DFT results

| formula | symmetry | method | result |
|---|---|---|---|
| K3Zr(SO4)F5·H2O | P21/c | r2SCAN+SOC | spin splitting ΔEVB 0.00 meV; valence-band spin-splitting coefficient α 0.00 eV Å; conduction-band spin splitting Δc 0.00 meV; spin-splitting parameter α of the conduction band 0.00 eV Å |
| Ca4Bi6O13 | Amm2 | r2SCAN+SOC | spin splitting ΔEVB 0.00 meV; valence-band spin-splitting coefficient α 0.09 eV Å; conduction-band spin splitting Δc 31 meV; spin-splitting parameter α of the conduction band 0.86 eV Å |
| SbF3 | Imm2 | r2SCAN+SOC | spin splitting ΔEVB 10 meV; conduction-band spin splitting Δc 130 meV; spin-splitting parameter α of the conduction band 0.47 eV Å |
| beta-Mg₂P₂O₇ | - | r2SCAN+SOC | spin splitting ΔEVB 0.00 meV; valence-band spin-splitting coefficient α 0.00 eV Å; conduction-band spin splitting Δc 0.00 meV; spin-splitting parameter α of the conduction band 0.00 eV Å |
| Cs₂Ca₃(SO₄)₄ | P2₁/c | r2SCAN+SOC | spin splitting ΔEVB 0.00 meV; valence-band spin-splitting coefficient α 0.00 eV Å; conduction-band spin splitting Δc 0.00 meV; spin-splitting parameter α of the conduction band 0.00 eV Å |
| RbNaCeCl₆ (rubidium sodium cerium chloride) | P3̄1c | r2SCAN+SOC | spin splitting ΔEVB 0.00 meV; valence-band spin-splitting coefficient α 0.00 eV Å; conduction-band spin splitting Δc 0.00 meV; spin-splitting parameter α of the conduction band 0.00 eV Å |
| BaCaPI | R3m | r2SCAN+SOC | spin splitting ΔEVB 0.00 meV; conduction-band spin splitting Δc 0.00 meV |
| C8H11Cl2CuN2 | P-1 | r2SCAN+SOC | spin splitting ΔEVB 0.00 meV; valence-band spin-splitting coefficient α 0.00 eV Å; conduction-band spin splitting Δc 0.00 meV; spin-splitting parameter α of the conduction band 0.00 eV Å |
| CaTi(BO₃)₂ | R3̄ | r2SCAN+SOC | spin splitting ΔEVB 0.00 meV; valence-band spin-splitting coefficient α 0.00 eV Å; conduction-band spin splitting Δc 0.00 meV; spin-splitting parameter α of the conduction band 0.00 eV Å |
| K2NaAlAs2 | Ibam | r2SCAN+SOC | spin splitting ΔEVB 0.00 meV; valence-band spin-splitting coefficient α 0.00 eV Å; conduction-band spin splitting Δc 0.00 meV; spin-splitting parameter α of the conduction band 0.00 eV Å |
| ZnSbI | Cmcm | r2SCAN+SOC | spin splitting ΔEVB 0.00 meV; valence-band spin-splitting coefficient α 0.00 eV Å; conduction-band spin splitting Δc 0.00 meV; spin-splitting parameter α of the conduction band 0.00 eV Å |
| Hf₂N₂Se | P6₃/mmc | r2SCAN+SOC | spin splitting ΔEVB 0.00 meV; valence-band spin-splitting coefficient α 0.00 eV Å; conduction-band spin splitting Δc 0.00 meV; spin-splitting parameter α of the conduction band 0.00 eV Å |
| CsGaSnS₄ (cesium gallium tin sulfide) | P2₁/m | r2SCAN+SOC | spin splitting ΔEVB 0.00 meV; valence-band spin-splitting coefficient α 0.00 eV Å; conduction-band spin splitting Δc 0.00 meV; spin-splitting parameter α of the conduction band 0.00 eV Å |
| alpha-CaZn₂(PO₄)₂ | - | r2SCAN+SOC | spin splitting ΔEVB 0.00 meV; valence-band spin-splitting coefficient α 0.00 eV Å; conduction-band spin splitting Δc 0.00 meV; spin-splitting parameter α of the conduction band 0.00 eV Å |
| C₆H₁₅N₃OP₂ | P3̄ | r2SCAN+SOC | spin splitting ΔEVB 0.00 meV; valence-band spin-splitting coefficient α 0.00 eV Å; conduction-band spin splitting Δc 0.00 meV; spin-splitting parameter α of the conduction band 0.00 eV Å |
| C₇H₆CuN₅ | P2₁ | r2SCAN+SOC | spin splitting ΔEVB 12 meV; conduction-band spin splitting Δc 1 meV |